optB88-vdW gives B3Al2P4As (R3m) a computed band gap of 0.00 eV.
DFT-LDA predicts that C7Si9 (R3m) has a computed band gap of 0.00 eV.
hybrid DFT (HSE06) predicts that Au2Ag2SnSb (R3m) has a computed band gap of 0.00 eV.
hybrid DFT (HSE06) predicts that ThNa2Rb2O4 (C2/m) has a computed band gap of 3.34 eV.
In the lab, InPt3 (Cu3Au type, Pm-3m) shows a band gap of 0 eV (a metal, no gap). DFT (r2SCAN) gives InPt3 (I4/mmm) a computed band gap of 0.00 eV.
HISS predicts that Li6YLuP4 (C2/m) has a computed band gap of 1.09 eV.
DFT (r2SCAN) predicts that In2Rh3Mg (P-3m1) has a computed band gap of 0.00 eV.
When AlCuS2 (chalcopyrite, I-42d) is measured, the band gap is 3.49 eV (direct). HSEsol gives AlCuS2 (P3m1) a computed band gap of 0.93 eV.